Computed values

Task: estimate the r2SCAN+rVV10 result for C at the Cd position in wurtzite CdS.
Answer: Bader charge of the C atom in charge state +2 -0.41 e, Bader charge of the C atom in charge state +1 -0.34 e and Bader charge of the C atom in charge state 0 -0.40 e

Q: What does r2SCAN+rVV10 give for C at the W position in 2H-WSe2 (remark: this charge state isn't settled)?
A: The Bader charge of the C atom in charge state 0 is -0.78 e.

Task: estimate the DFT-r2SCAN result for C at the Ga position in GaAl7N8 (gallium aluminum nitride) (Cm) (an ordered alloy).
Answer: Bader charge of the C atom in charge state +1 1.03 e, Bader charge of the C atom in charge state 0 0.80 e and Bader charge of the C atom in charge state -1 0.20 e

Q: What does DFT-r2SCAN give for C on Ge's site in diamond-cubic Ge (Fd-3m)?
A: The Bader charge of the C atom in charge state 0 is -1.19 e.

Task: estimate the DFT-r2SCAN result for C on O's site in wurtzite BeO (P63mc) (remark: this charge state isn't settled).
Answer: Bader charge of the C atom in charge state +6 2.05 e, Bader charge of the C atom in charge state +4 1.00 e, Bader charge of the C atom in charge state +3 0.41 e, Bader charge of the C atom in charge state +1 -1.03 e, Bader charge of the C atom in charge state 0 -1.74 e and Bader charge of the C atom in charge state -1 -2.48 e

Task: estimate the DFT-r2SCAN result for C at the F position in rhombohedral YOF (R-3m).
Answer: Bader charge of the C atom in charge state +5 2.29 e, Bader charge of the C atom in charge state +3 1.04 e, Bader charge of the C atom in charge state +1 -0.18 e, Bader charge of the C atom in charge state -1 -1.28 e, Bader charge of the C atom in charge state -2 -1.72 e and Bader charge of the C atom in charge state -3 -2.10 e

Q: What does DFT-r2SCAN give for C at an interstitial site in Al7BN8 (Cm) (an ordered alloy)?
A: The Bader charge of the C atom in charge state +4 is 1.17 e, the Bader charge of the C atom in charge state +2 is 0.62 e, the Bader charge of the C atom in charge state 0 is -0.62 e, the Bader charge of the C atom in charge state -1 is -1.26 e and the Bader charge of the C atom in charge state -2 is -1.80 e.

Task: estimate the DFT-r2SCAN result for C at the O position in α-Ga2O3.
Answer: Bader charge of the C atom in charge state +4 1.19 e, Bader charge of the C atom in charge state +2 0.05 e, Bader charge of the C atom in charge state 0 -1.07 e, Bader charge of the C atom in charge state -1 -1.38 e and Bader charge of the C atom in charge state -2 -1.65 e

Q: What does DFT-r2SCAN give for C at the Sn position in rutile SnO2 (remark: this charge state isn't settled)?
A: The Bader charge of the C atom in charge state +2 is 2.33 e.

Task: estimate the DFT-r2SCAN result for C at the O position in ferroelectric orthorhombic HfO2 (on the 4a site with 4 Hf + 3 O neighbours at a mean 2.33 Å) (remark: this charge state isn't settled).
Answer: Bader charge of the C atom in charge state +6 2.09 e, Bader charge of the C atom in charge state +4 0.98 e, Bader charge of the C atom in charge state +3 0.48 e, Bader charge of the C atom in charge state +1 -0.62 e, Bader charge of the C atom in charge state -1 -1.57 e and Bader charge of the C atom in charge state -2 -1.90 e